Calculated properties

Formula  Symmetry  Theory  Bulk modulus B [GPa]
Pd6Zn2B  No. 225  DFT-PBEsol  181
Ca3Y3P3TeS2  No. 8  DFT-PBEsol  66
BaSr2CaMg4Co4Ga8  No. 139  MACE-MPA-0 (machine-learned potential)  53
MgCu2In  No. 225  PET-OMat-S (machine-learned potential)  84
Y6AsBi3Sb2  No. 5  SevenNet-l3i5 (machine-learned potential)  57
TiNi2Si2  P4/nmm  MACE-MPA-0 (machine-learned potential)  154
B4As3P  No. 215  MACE-MPA-0 (machine-learned potential)  174
NbTi5C6  C2/m  PET-OMat-S (machine-learned potential)  254
Ba3LaO4  No. 12  DFT-PBEsol  86
Ga2AlAsSb2  No. 21  PET-OMat-S (machine-learned potential)  50
Pt3Cu4  No. 146  PET-MAD-S 1.6 (machine-learned potential)  175
Sc2SbS  R-3m  DFT-PBEsol  87
BaSr3S2H4  No. 8  DFT-r2SCAN  41
Ca6TaO8  No. 225  DFT-HSE06  108
Ti8Mn2Co3Rh3  I4/mmm  PET-OMat-S (machine-learned potential)  169
Nb3VCr2Co2  No. 107  PET-OMat-S (machine-learned potential)  192
Lu6IrO12  R-3  DFT-r2SCAN  165
LaPt4Pd  No. 191  DFT-PBEsol  194
Mg4La2PtAg  No. 38  PET-OMat-S (machine-learned potential)  52
gamma′-Fe3NiN  -  DFT-PBEsol  153
YAgTiS4  Imma  PET-OMat-S (machine-learned potential)  62
InGa3Al2N6  No. 25  DFT-PBEsol  181
MnP-type PtSi  -  DFT-PBEsol  196
MgCd2HgTe4  No. 82  DFT-r2SCAN  40